{"formula": "Hf2ZrSnSe4Te3S", "case": "freestanding sheet", "xc": "DFT-PBE", "remark": "doubtful: it includes the strain energy of another functional's geometry", "energy of mixing from Hf2Zr2Se4Te3S and Hf2Sn2Se4Te3S as such sheets [meV/atom]": 3.792}